Simulation summary

Calculations on Pd in an interstitial position in aluminum antimonide (F-43m, No. 216) (μi = μi(pure element) for every species) with rev-vdW-DF2 with HSE06 band edges (remark: a lower state may be missing; not checked against measurements) yield a defect formation energy at mid-gap of 0.26 eV and a preferred defect charge q with the electron chemical potential at mid-gap of 0.00 e.
Calculations on the aqueous cleavage of the Si-Si bond of Si(SiH3)(OH)2-SiH3 (a cluster model of silicon) by water (1 further explicit water, in pure water, associative path) with ωB97M-V/SMD//B3LYP-D4 (remark: this method missed its lab check; the change with temperature is unreliable) yield a Δ‡G at 80 °C (greatest increase from the reactants or any preceding local minimum) of 120.6 kJ/mol, a log₁₀(k_TST/s⁻¹) per bond (pure H₂O, 80 °C) of -5.0, a Δ‡G at 160 °C (greatest increase from the reactants or any preceding local minimum) of 133.6 kJ/mol and a log₁₀(k_TST/s⁻¹) per bond (pure H₂O, 160 °C) of -3.2.
Calculations on the reaction Hf-O + NH3 → Hf-NH2 + H-O of one molecule with one Hf-O bond in amorphous HfAl2O5 (at one 2.12 Å bond picked as typical, with the attacked Hf bonded to 6 O, and the leaving O to 2 Al and 1 Hf at angles of 117° and 132° to the bond) with PBE0-D3(BJ) on r2SCAN+rVV10 geometries (remark: not checked against measurements; a learned potential made the glass; other bonds change too; the search is unsure in glasses with a metal) yield an E(pre-reaction complex) − E(empty glass) − E(free molecule) of 0.27 eV.
With r2SCAN ΔSCF on r2SCAN+rVV10 geometries, we obtain for an O atom (bonded to O) of intact adsorbed O3 on fluorinated monoclinic HfO2(-111), with 18.3 F per nm² (coverage 0.76 per nm²) (remark: its lab check passed, but had no case like this; the surface is metastable, as it has a lower form; less sure, as electrons probably drifted into a level that the hole pulls down) an O 1s core ionization energy (relative to the vacuum level of the surface with no adsorbate, calibrated using one experimental peak) of 540.33 eV, an O 1s CLS relative to the substrate component of 2.50 eV and an O 1s final-state shift vs. the substrate line of -0.36 eV.
Calculations on a substitutional W impurity at the Zr site in monoclinic zirconia (P2_1/c, No. 14) (charge +1, spin 1/2, about C1 symmetry, nucleus: Zr with 7 O at 2.04 to 2.27 Å, 3.33 Å from the atom with the most spin) with r2SCAN on HSE06 geometries (remark: not checked against measurements) yield an e²qQ/h (⁹¹Zr) of -24.8 MHz.
Calculations on the band of the wag of GeH2 bonded to two Ge (one mode per cell) at the reacting site after the step Ge2H6(g) → Ge2H5* + H* (at the two atoms of one dimer (bare Ge and bare Ge)) on bare silicon (001) surface with a 2×1 reconstruction (simulation cell of 2.4 nm²) with r2SCAN+rVV10 (remark: not checked against measurements; the product may have lower forms) yield an IIR per cell (E ⊥ surface) of 4.2 km/mol.
Calculations on BAs (F-43m) at 3.12% Si occupancy of the As site (1.1×10²¹ Si atoms per cm³) (periodically repeated neutral impurity with -43m point symmetry, at the pure host's r2SCAN lattice constants) with r²SCAN (remark: not checked against measurements) yield a ⟨dNN⟩ around Si of 2.036 angstrom, a shift of Si away from its nominal lattice site of 0.00 angstrom and a ⟨dNN⟩ of the replaced atom in the pure host of 2.072 angstrom.
Calculations on a substitutional Cl impurity at the O site adjacent to a substitutional F impurity at the O site in α-alumina (R-3c, No. 167) (charge -1, spin 1/2, about C1 symmetry, nucleus: Al with 1 F at 1.80 Å, 2 O at 1.87 to 1.94 Å and 1 Cl at 2.43 Å, part of the defect and with the most spin) with HSE06 (remark: this charge is never the stable one; the isotropic part lacks core polarization) yield an aluminum-27 A-tensor principal value closest to zero of -38.2 MHz, an aluminum-27 A-tensor principal value ranked second by magnitude of -42.2 MHz and a principal ²⁷Al hyperfine coupling of largest magnitude of 95.4 MHz.
With HSE06 on r2SCAN+rVV10 geometries, we obtain for Pca2₁ ZrO2 with Ca on 6.25% and Mo on 6.25% of the cation sites (zero stress, single Zr28Ca2Mo2O64 SQS, lowest-energy unconstrained switching path found, 32 f.u. reversed) a calculated band gap (at the transition state) of 3.39 eV.
Calculations on wurtzite GaN co-doped with Ca (4.17% of cation sites) and Ge (4.17% of cation sites) (0 GPa, Ga44Ca2Ge2N48 quasirandom supercell, single configuration) with r2SCAN+rVV10 (remark: not checked against measurements) yield an a-axis lattice parameter of 3.198 angstrom and a unit-cell dimension along the c axis of 5.199 angstrom.
With harmonic transition-state theory on optB88-vdW//rev-vdW-DF2, we obtain for the reaction MoI4* → MoI3* + I* on Mo(110) precovered with 10.7 NH per nm² (1.12 nm² cell) (remark: the same calculation in rev-vdW-DF2 missed its lab check on clean surfaces' barriers; the layer rearranges into a higher form than its reference, and a lower one may exist; the barrier may be far too high, as the path may not begin at the reactant's lowest pose; may be too fast, as any rise to the separated fragments isn't counted) a log10 k_fwd (s⁻¹) at 200 °C of 9.0, a log10 k_fwd (s⁻¹) at 300 °C of 9.7 and a log10 k_fwd (s⁻¹) at 400 °C of 10.2.
Calculations on an O atom (bonded to 3 Ga; 3.57 Å from the defect) at interstitial H (charge -1; as a hydroxyl; nearest metals Ga at 2.4 Å, Ga at 2.5 Å, Ga at 2.8 Å, Ga at 3.0 Å and Ga at 3.0 Å) in Ga2O3 with an amorphous structure with LAK on r2SCAN geometries (remark: such values missed their lab check; a learned potential made the glass; metals trap two of the electrons; includes a lasting rearrangement of the glass; the sign means little, as η is near 1) yield a ¹⁷O quadrupole coupling constant (C_Q) of -4.32 MHz.
Calculations on Zn2SnO4 (P4122) with Mo replacing 6.25% of the Zn atoms, i.e. 1.5×10²¹ Mo atoms per cm³ (ordered array of neutral impurities, 6 nearest-neighbor O, pure host's r2SCAN lattice, spin-orbit coupling neglected) with HSE06 on r2SCAN geometries (remark: not checked against measurements) yield a shift of the valence band maximum on doping, referenced to the host atomic cores of -0.095 eV, a spectral weight retained by the valence band edge of 83 %, a Mo character at the top of the valence band of 0.4 %, a CBM shift upon doping, with host-core alignment of -0.156 eV, a conduction-band-edge spectral weight after doping of 98 % and a projection of the CBM state onto Mo of 1.3 %.
With ωB97M-V/SMD//B3LYP-D4, we obtain for the first intermediate of aqueous Br2-driven oxidation of the In-Sb bond of In(OH)2(H2O)-SbH2, an InSb cluster model (3 further explicit waters, etchant at 1 mol/L, multistep oxidation; at this point: with the bond whole and no new group other than water on the metal after the oxidant has split) an In(central)–Sb(leaving) Wiberg index of 0.34, an IAO atomic charge at the In centre of 1.51 e and a q_IAO(leaving Sb) of 0.74 e.
Calculations on a near-interface O vacancy in a-SiO2/β-Ga2O3(-201) (5.1 Å into the amorphous SiO2 from interface 1, total charge 0, reaction: Si-Si + HF → Si-F + H-Si) with r2SCAN+rVV10 (remark: one path at one site in one model; an end point may not be fully relaxed; not checked against measurements) yield an ETS − EIS of 1.33 eV, a backward barrier of 2.96 eV and an energy of the final state relative to the initial state of -1.63 eV.
Calculations on the band of the antisymmetric deformation of CH3 bonded to Al (2 modes per cell) at the reacting site before the step O-AlMe(OiPr)* + H2O → O-Al(OH)(OiPr)* + CH4 (earlier: AlMe2(OiPr) monomer binds at O-H and loses Me as CH4) on amorphous InGaZnO4 surface carrying 6.9 × 10¹⁴ OH/cm² (simulation cell of 1.2 nm²) with PBEsol (remark: not checked against measurements; one small patch, and a learned potential made the glass; rough, from few k-points) yield a sum of the two in-plane components of the infrared intensity per cell of 4.8 km/mol.
Calculations on near-interface O vacancy in GeO2/Ge(001) (0.6 Å into the amorphous GeO2 from interface 1, total charge 0, reaction: among the atoms of Ge-Ge + NH3, a step that breaks N-H and forms Ge-H) with RPBE (remark: one path at one site in one model; an end point may not be fully relaxed; not checked against measurements) yield a final-state energy relative to the isolated neutral site and gas-phase NH3 of 0.45 eV.
Calculations on a substitutional Ag impurity at the Zr site in zirconium carbide (Fm-3m, No. 225) with optB86b-vdW on r2SCAN geometries (remark: not checked against measurements) yield a heat of solution of silver (references: bulk Ag and bulk Zr) of 7.26 eV.
With r2SCAN on HSE06 geometries, we obtain for Zr on Y's site next to interstitial H in cubic Y2O3 (Ia-3) (charge -1, spin 1/2, on the Y site with 6 O at a mean 2.28 Å, about C1 symmetry, nucleus: Y with 6 O at 2.25 to 2.36 Å, 3.78 Å from the atom with the most spin) (remark: hardly checked against measurements for such a metal; the isotropic part lacks core polarization) a ⁸⁹Y Fermi contact coupling a_iso of -1.15 MHz and a ⁸⁹Y dipolar hyperfine coupling constant T (A∥ = A_iso + 2T) of -1.50 MHz.
Calculations on the band of the O-H stretch of weakly hydrogen-bonded OH bonded to Si (the higher in wavenumber of 2 such; 4 modes per cell) at the reacting site after the step O-MoOCl3* + H2O → O-MoOCl2(OH)* + HCl (earlier: MoOCl4 binds at O-H and loses Cl as HCl) on α-cristobalite SiO2(101) with 4.9 single silanols per nm² (1.6 nm² cell) with PBEsol (remark: such values missed their lab check in r2SCAN+rVV10; the product may have lower forms) yield an intensity-weighted band centre (harmonic) of 3535 cm^-1.
With HSE06 on r2SCAN+rVV10 geometries, we obtain for a vacuum-separated Hf0.5Zr0.5O2 (001) slab containing 6 cation planes and constructed from the non-centrosymmetric orthorhombic structure (space group Pca2_1) (polar axis c, Hf and Zr in alternate planes, with 1 × (3 O replaced by 2 N) on each face per 26 Å² cell, faces named by its polarization as cut) (remark: not checked against measurements; the film left that phase as it relaxed, and what it became depends on the search) a vacuum level offset ΔE_vac (positive polar face minus negative polar face) of 1.52 eV.
Calculations on the reaction Ni(iPr-amd)2* → Ni(iPr-amd)* + iPr-amd* on Al/Ni-terminated NiAl(110) (iPr-amd: N,N'-diisopropylacetamidinate) with harmonic transition-state theory on RPBE//rev-vdW-DF2 (remark: the reactant is unbound in this method, so this means little) yield a log10 k_fwd (s⁻¹) at 200 °C of 10.1, a log10 k_fwd (s⁻¹) at 300 °C of 10.6 and a log10 k_fwd (s⁻¹) at 400 °C of 10.9.
Calculations on the reaction NH2(surface) + 1/2 Cl2(g) → Cl(surface) + 1/2 N2(g) + H2(g) on GaN(0001), with NH2 on three in four of the top Ga atoms and NH3 on the rest, after replacing 2.9 NH2 per nm² by Cl (1.05 nm² cell) with rev-vdW-DF2//r2SCAN+rVV10 (remark: not checked against measurements; the polar slab has an unscreened field) yield a mean ΔE_rxn from zero up to this coverage of -1.13 eV.
With r2SCAN with half a core hole, we obtain for an O atom (neighbours Zn at 1.96 Å (which has 4 O), In at 2.02 Å (4 O), In at 2.08 Å (5 O)) in amorphous In-Ga-Zn oxide (In:Ga:Zn = 2:3:1) (defect-free, quenched sample 7, 1 eV broadening, energy scale calibrated to ZnO's measured peak) (remark: such values missed their lab check; a learned potential made the glass) an O K-edge onset energy (σ = 0.25 Mb) of 531.44 eV, a center of mass of the O K-edge XAS spectrum between 528 and 548 eV of 538.60 eV, an O K-edge NEXAFS peak position (1st of 5) of 533.1 eV, an O K-edge absorption peak energy (2nd of 5 peaks) of 534.9 eV, a position of the 3rd of 5 oxygen K-edge X-ray absorption peaks of 537.1 eV and an energy position of peak 4 of 5 in the O K-edge X-ray absorption near-edge structure of 540.9 eV.
Calculations on the aqueous cleavage of the Si-N bond of SiF3-N(SiH3)2 (a cluster model of silicon nitride) by H3PO4 (6 further explicit waters, etchant at 1 mol/L, associative path) with ωB97M-V/SMD//B3LYP-D4 (remark: this method missed its lab check; ωB97M-V's Si-N barriers are far below those from measured etch rates) yield a contribution of the gas-phase electronic energy to Δ‡G at T = 25 °C of -33.9 kJ/mol, a continuum solvation term of the activation Gibbs energy ΔG‡ at 25 °C of 3.9 kJ/mol, a ΔZPE term of the free-energy barrier ΔG‡ at 25 °C of 3.7 kJ/mol, a thermal enthalpy term ΔH‡_therm of the Gibbs energy of activation at 25 °C of -2.3 kJ/mol and an entropy term (-TΔS) of the free energy barrier at 25 °C of 65.3 kJ/mol.
With HSE06 on r2SCAN geometries, we obtain for an O atom (bonded to 1 In and 2 Ga; 3.72 Å from the defect) at interstitial H (charge -1; as a hydroxyl; nearest metals Zn at 2.3 Å, In at 2.5 Å, Zn at 2.5 Å, In at 2.7 Å and In at 3.0 Å) in amorphous 3:1:1 indium-gallium-zinc oxide (remark: such values missed their lab check; a learned potential made the glass; metals trap two of the electrons, and in HSE06 such forms are almost never as stable as charge +1) a ¹⁷O quadrupole coupling constant (C_Q) of 5.42 MHz.
Calculations on an O vacancy near the interface of amorphous HfO2 on amorphous InGaZnO4 (2.0 Å into the amorphous InGaZnO4 from interface 2) with r²SCAN (remark: one site in one model; one charge is only metastable; the glass itself may hold the carrier; a nearby site is lower; a lower state of another sort isn't counted; a lower structure may be missing; the same calculation in HSE06 missed its lab check) yield a thermodynamic transition level ε(+2/0) relative to the valence band maximum of amorphous InGaZnO4 of 2.10 eV.
With RPBE on r2SCAN geometries, we obtain for a substitutional Li impurity at the Si site in palladium silicide (P-62m, No. 189) (most favorable crystallographically distinct site, rich conditions limited only by the pure elements or spontaneous vacancies, no other intermetallics or compounds included) (remark: not checked against measurements) a Li impurity formation energy in the Pd-rich limit, referenced to bulk Li of -1.47 eV and a Li impurity formation energy in the Si-rich limit, referenced to bulk Li of 0.52 eV.
Calculations on Ir in an interstitial position in titanium diboride (P6/mmm, No. 191) with r²SCAN (remark: not checked against measurements; may not be converged with the cell's size; it pushes an atom of B off its site) yield a solution energy of Ir relative to bulk Ir of 10.09 eV.
With r²SCAN, we obtain for rhodium aluminide (Pm-3m, No. 221) (tensile loading in the [110] direction, uniaxial stress state) (remark: past the first instability in r2SCAN) a lateral strain normal to both the tensile axis and [001] at 25% elongation of -4.9 %, a lateral strain normal to both the tensile axis and [001] at 27.5% elongation of -5.4 % and a lateral strain normal to both the tensile axis and [001] at 30% elongation of -6.0 %.
With harmonic transition-state theory on rev-vdW-DF2, we obtain for the dissociation of adsorbed TaBr5 into adsorbed TaBr4 and Br on the H-covered, Si-terminated TaSi2(10-12) surface (13.8 H nm⁻²) (A = 1.53 nm²) (remark: this method missed its lab check on clean surfaces' barriers; it may split as it lands; may be too fast, as any rise to the separated fragments isn't counted) a log10 k_fwd (s⁻¹) at 200 °C of 5.1, a log10 k_fwd (s⁻¹) at 300 °C of 6.4 and a log10 k_fwd (s⁻¹) at 400 °C of 7.3.
Calculations on Si3H8(ads) → SiH3SiHSiH3(ads) + H(ads) on Si-terminated NbSi2(10-12), CH3-precovered at 7.8 nm⁻² (A = 1.53 nm²) with harmonic transition-state theory on r2SCAN+rVV10//rev-vdW-DF2 (remark: the same calculation in rev-vdW-DF2 missed its lab check on clean surfaces' barriers; the barrier may be too high, as the path starts above the reactants' lowest state; the surface itself rearranges; the layer rearranges into a higher form than its reference, and a lower one may exist; may include a further rebuilding of the surface) yield a common logarithm of the reaction probability per surface collision from the gas phase at 300 °C, layer blocking not included of -16.1.